Computed values

Formula & Space group & Functional & V/N [Å³/atom] \\
\hline
Ta$_4$Pd$_3$Pt$_3$ & Cmmm & DFT (r2SCAN) & 15.9 \\